Fe3Sc2Si (space group P63/mmc), (10-10)-oriented surface, thickness t = 4.2 Å by HSE06 -> density of electronic states g(E) within roughly 0.2 eV on either side of the Fermi level 0.315 states/eV per atom, spin polarization around the Fermi energy 15.90 %
InAu2Sb (space group P4/mmm) by r²SCAN -> density of electronic states g(E) within roughly 0.2 eV on either side of the Fermi level 0.370 states/eV per atom, mean Fermi speed 11.15 10⁵ m/s
CuRuCaSi2 (space group I-4m2), (100)-oriented surface, thickness t = 11.9 Å by LDA -> density of electronic states g(E) within roughly 0.2 eV on either side of the Fermi level 0.523 states/eV per atom
AlCu2Y3 (space group P4/mmm), (110)-oriented surface, thickness t = 7.3 Å by r2SCAN+D3(BJ)-ATM -> density of electronic states g(E) within roughly 0.2 eV on either side of the Fermi level 0.880 states/eV per atom
InCu2Ca (space group Pmma), (001)-oriented surface, thickness t = 21.5 Å by HSE06 -> density of electronic states g(E) within roughly 0.2 eV on either side of the Fermi level 0.386 states/eV per atom
Ni2CoRu3 (space group Cm), (010)-oriented surface, thickness t = 7.8 Å by r²SCAN -> density of electronic states g(E) within roughly 0.2 eV on either side of the Fermi level 1.173 states/eV per atom, spin polarization around the Fermi energy -5.26 %, largest on-site spin moment 1.941 μB
AlAu2Hf (space group P63/mmc), (10-10)-oriented surface, thickness t = 3.8 Å by PBEsol -> density of electronic states g(E) within roughly 0.2 eV on either side of the Fermi level 1.089 states/eV per atom
CaCu2Si (space group R-3m) by HSE06 -> density of electronic states g(E) within roughly 0.2 eV on either side of the Fermi level 0.244 states/eV per atom, mean Fermi speed 8.443 10⁵ m/s
NbTi4N4 (space group I4/m), (100)-oriented surface, thickness t = 10.0 Å by r²SCAN -> density of electronic states g(E) within roughly 0.2 eV on either side of the Fermi level 0.522 states/eV per atom
AlAg2BaSe4 (space group I222) by r²SCAN -> density of electronic states g(E) within roughly 0.2 eV on either side of the Fermi level 0.354 states/eV per atom
Cu2Pt2Y (space group I4/mmm), (100)-oriented surface, thickness t = 7.5 Å by PBEsol -> density of electronic states g(E) within roughly 0.2 eV on either side of the Fermi level 0.335 states/eV per atom
Ni2BaSi (space group Pmmn) by r²SCAN -> density of electronic states g(E) within roughly 0.2 eV on either side of the Fermi level 0.443 states/eV per atom